First-principles data

| formula | case | theory | remark | result |
|---|---|---|---|---|
| bare Mo(110) surface | tetrakis(dimethylamido)hafnium adsorbed on a full inhibitor layer of acetic acid (bound by AcOH → C2H3O* + O* + ½ H2; 3.9 per nm²), less one molecule per cell,, surface cell area 1.54 nm², p = 10 Pa | transition-state theory on rev-vdW-DF2//r2SCAN+rVV10 | not checked against measurements; with estimated vibrations | log₁₀ of the equilibrium fractional surface coverage of the undissociated molecule at 250 °C, reactions excluded -5.7 |
| bare Cu(111) | bis(ethylcyclopentadienyl)ruthenium adsorbed on a full inhibitor layer of butylphosphonic acid (bound by BuPO3H2 → PC4H10O3* + ½ H2; 5.4 per nm²), less one molecule per cell,, 1.48 nm² cell, gas at 10 Pa | transition-state theory on optB88-vdW//r2SCAN+rVV10 | not checked against measurements; the reference layer relaxed to a lower form; with estimated vibrations | log₁₀ of the equilibrium fractional surface coverage of the undissociated molecule at 250 °C, reactions excluded -8.5 |
| methylated a-SiO₂ (SiOCH model) with 2.8 Si-CH₃ and 1.4 OH per nm² | acetylacetone (enol) adsorbed, surface cell area 1.45 nm², p = 10 Pa | transition-state theory on optB88-vdW//r2SCAN+rVV10 | not checked against measurements; one patch of a glass that a learned potential made; the slab may have a lower form | log₁₀ of the equilibrium fractional surface coverage of the undissociated molecule at 250 °C, reactions excluded -4.5 |
| amorphous Si3N4 with 4.3 NH2 and 4.3 NH per nm² | tricarbonyl(trimethylenemethane)ruthenium adsorbed on a full inhibitor layer of butyltrihydroxysilane (bound by Si(nBu)(OH)3 + NH2* → SiC4H11O3* + NH3; 3.4 per nm²), less one molecule per cell,, 1.16 nm² cell, gas at 10 Pa | transition-state theory on rev-vdW-DF2//r2SCAN+rVV10 | not checked against measurements; one patch of a glass that a learned potential made; the reference layer relaxed to a lower form; the slab has a lower form; with estimated vibrations | log₁₀ of the equilibrium fractional surface coverage of the undissociated molecule at 250 °C, reactions excluded -8.3 |
| bare Ru(0001) surface | AlCl3 adsorbed on a full inhibitor layer of butanethiol (bound by BuSH → C4H9S* + ½ H2; 5.7 per nm²), surface cell area 1.57 nm², p = 10 Pa | transition-state theory on optB88-vdW//r2SCAN+rVV10 | not checked against measurements; with estimated vibrations | log₁₀ of the equilibrium fractional surface coverage of the undissociated molecule at 250 °C, reactions excluded -8.2 |
| bare W(110) surface | tetrakis(ethylmethylamido)hafnium adsorbed on a full inhibitor layer of butylphosphonic acid (bound by BuPO3H2 → PC4H10O3* + ½ H2; 5.4 per nm²), surface cell area 1.48 nm², p = 10 Pa | transition-state theory on rev-vdW-DF2//r2SCAN+rVV10 | not checked against measurements; with estimated vibrations | log₁₀ of the equilibrium fractional surface coverage of the undissociated molecule at 250 °C, reactions excluded -11.5 |
| TiN (100), bare | MoO2Cl2 adsorbed on a full inhibitor layer of acetylacetone (enol) (bound by Hacac → C5H7O2* + ½ H2; 3.4 per nm²), surface cell area 1.78 nm², p = 10 Pa | transition-state theory on rev-vdW-DF2//r2SCAN+rVV10 | not checked against measurements; the adsorbed precursor is ionized, so this holds only at about one per cell; with estimated vibrations | log₁₀ of the equilibrium fractional surface coverage of the undissociated molecule at 400 °C, reactions excluded -6.8 |
| amorphous Al₂O₃ surface bearing 7.2 OH groups per nm² | dichlorodimethylsilane adsorbed, surface cell area 1.11 nm², p = 10 Pa | transition-state theory on rev-vdW-DF2//r2SCAN+rVV10 | not checked against measurements; one patch of a glass that a learned potential made; the slab has a lower form | log₁₀ of the equilibrium fractional surface coverage of the undissociated molecule at 250 °C, reactions excluded -6.8 |
| amorphous HfO₂ surface bearing 6.7 OH groups per nm² | (tert-butyl)(dimethylamino)dimethylsilane adsorbed, surface cell area 1.19 nm², p = 10 Pa | transition-state theory on HSE06-D3(BJ)//r2SCAN+rVV10 | not checked against measurements; one patch of a glass that a learned potential made | log₁₀ of the equilibrium fractional surface coverage of the undissociated molecule at 250 °C, reactions excluded -3.3 |